Calculated properties

Within HSE06, Cr on Si's site in 4H-SiC in P63mc (4H polytype, hexagonal (h) Si site, neutral, 2 unpaired electrons) (remark: from a small supercell, whose images affect the defect strongly) is found to have a separation between the chromium atom and each of its 3 nearest carbon atoms of 1.93 Å, a Cr–C bond-stretching force constant (3 nearest C neighbours) of 10.8 eV/Å², a distance between Cr and its 4th closest C neighbour of 1.95 Å and a bond-stretching force constant k between Cr and its 4th closest C atom of 10.5 eV/Å².